Computed values

Formula	Space group	Case	Theory	Remark	Highest-frequency Γ mode without LO–TO splitting [cm^-1]
InSiTe₃	#162	-1.6% uniaxial deformation along [11̄00]	HSE06+D3	without LO-TO splitting	500
Ti₂Pd₂LiAg	#38	-	MACE-MPA-0 (machine-learned potential)	without LO-TO splitting	450
Cu2GeO3	Imm2	-	PET-MAD-S 1.6 (machine-learned potential)	without LO-TO splitting	720
Y3Zn2In	P4/mmm	-	SevenNet-0 (machine-learned potential)	without LO-TO splitting	126
Sc6SiGeC2	Fm-3m	+1.6% biaxial strain in the (001) plane	DFT (r2SCAN)	without LO-TO splitting	605
Cd₃HgZn₂Te₆	#156	external pressure of 0.5 GPa	hybrid DFT (HSE06)	without LO-TO splitting	190
Cd2Hg4STe5	P3m1	-	DFT-PBEsol	without LO-TO splitting	261
VP	I41md	on the lattice of WP	DFT-PBEsol	without LO-TO splitting	360
VGe	#198	-	DFT (r2SCAN)	without LO-TO splitting	336
Pt5Zn	C2/m	-	MACE-MPA-0 (machine-learned potential)	without LO-TO splitting	184
Cu₂VS₄	#111	ε_biax = +2.4% in the (001) plane, all other strains zero	HSE06+D3(BJ)	without LO-TO splitting	477
MgZrAg	#129	-	EAM (force field)	doubtful: it relaxed to a cell whose proportions differ from the given one's by over 8%; without LO-TO splitting	255
LiSr₂AgO₄	#123	-	HSE03+SOC	without LO-TO splitting	599
Nb₆Pt₃CuNi₂	#12	-	DFT-PBEsol	without LO-TO splitting	269
RuB2	Pmmn	+1.5% shear strain between [001] and [100]	hybrid DFT (HSE06)	without LO-TO splitting	855
CoPt₄Ni	#123	-	DFT-PBEsol	without LO-TO splitting	253